DFT results

Q: What does HSE06 ΔSCF on r2SCAN+rVV10 geometries give for a Mo atom (bonded to 5 Cl) of intact adsorbed MoCl5 on clean Si(100)-p(2×2) with buckled dimers (coverage 0.85 per nm²) (remark: its lab check passed, but had no case like this; may be in another magnetic state; its calibration, in a metal, may not carry over; at best metastable, as a reacted form is lower; less sure, as electrons probably drifted into a level that the hole pulls down; about the mean of a spin-split line; less sure for a transition metal in a compound)?
A: The Mo 3d5/2 core ionization energy (relative to the vacuum level of the surface with no adsorbate, calibrated using one experimental peak) is 234.16 eV.

Q: What does r2SCAN ΔSCF on r2SCAN+rVV10 geometries give for a Mo atom (bonded to 6 F, and to O of the surface) of intact adsorbed MoF6 on pristine monoclinic HfO₂(001) (coverage 0.95 per nm²) (remark: its lab check passed, but had no case like this; the surface is metastable, as it has a lower form; partly dissociated, with a bond stretched by over 18%; its calibration, in a metal, may not carry over; at best metastable, as a reacted form is lower; a bond of the surface opens; less sure, as electrons probably drifted into a level that the hole pulls down; functionals disagree widely; less sure for a transition metal in a compound)?
A: The Mo 3d5/2 core ionization energy (relative to the vacuum level of the surface with no adsorbate, calibrated using one experimental peak) is 240.24 eV.

Q: What does HSE06 ΔSCF on r2SCAN+rVV10 geometries give for a Mo atom (in ClMoO2; bonded to 2 O and Cl, and to 2 O of the surface) of reacted MoO2Cl2 (split into ClMoO2 (on O and Y) and Cl (on Y)) on hydroxylated (111)-oriented slab of bixbyite Y₂O₃ with 3.1 bridged OH groups per nm² (coverage 0.52 per nm²) (remark: its lab check passed, but had no case like this; its calibration, in a metal, may not carry over; other products may be lower; less sure, as electrons probably drifted into a level that the hole pulls down; functionals disagree widely; less sure for a transition metal in a compound)?
A: The Mo 3d5/2 core ionization energy (relative to the vacuum level of the surface with no adsorbate, calibrated using one experimental peak) is 236.86 eV.

Q: What does PBEsol ΔSCF on r2SCAN+rVV10 geometries give for a Mo atom (in ClMoO2; bonded to 2 O and Cl, and to C of the surface) of the adsorbed product of the step C-H* + MoO2Cl2 → C-MoO2Cl* + HCl on hydrogen-terminated diamond(111) with one H per top C atom (coverage 1.14 per nm²) (remark: its lab check passed, but had no case like this; its calibration, in a metal, may not carry over; the product may have lower forms; less sure, as electrons probably drifted into a level that the hole pulls down; functionals disagree widely; less sure for a transition metal in a compound)?
A: The Mo 3d5/2 core ionization energy (relative to the vacuum level of the surface with no adsorbate, calibrated using one experimental peak) is 235.14 eV.

Q: What does RPBE ΔSCF on r2SCAN+rVV10 geometries give for a surface Mo atom (bonded to 10 Mo, and to 2 C of the adsorbate; level with the adsorbate-free surface's top heavy atom; one of 2 alike) beside intact adsorbed MgCp2 on bare Mo(110) (coverage 0.89 per nm²) (remark: its lab check passed, but had no case like this; partly dissociated, with a bond stretched by over 18%)?
A: The Mo 3d5/2 BE (vs. EF, one-point calibration to experiment) is 227.63 eV and the Mo 3d5/2 binding energy shift relative to the substrate peak is -0.27 eV.

Q: What does HSE06 ΔSCF on r2SCAN+rVV10 geometries give for a Mo atom (in a molecule with no bond to the surface; bonded to 12 C) of intact adsorbed Mo(C6H6)2 on (101)-oriented α-cristobalite SiO₂ with a single-silanol surface concentration of 4.9 × 10¹⁴ cm⁻² (coverage 0.61 per nm²) (remark: its lab check passed, but had no case like this; its calibration, in a metal, may not carry over; less sure for a transition metal in a compound)?
A: The Mo 3d5/2 core ionization energy (relative to the vacuum level of the surface with no adsorbate, calibrated using one experimental peak) is 232.68 eV.

Task: estimate the RPBE ΔSCF on r2SCAN+rVV10 geometries result for a Mo atom (in Cl2Mo; bonded to 2 Cl, and to 3 Ta of the surface) of reacted MoCl5 (split into Cl2Mo (on Ta) and 3 × Cl (on Ta)) on bare θ-TaN(0001), ending in Ta (coverage 1.12 per nm²) (remark: its lab check passed, but had no case like this; the surface is metastable, as it has a lower form; its calibration, in a metal, may not carry over; other products may be lower; less sure for a transition metal in a compound).
Answer: Mo 3d5/2 BE (vs. EF, one-point calibration to experiment) 227.24 eV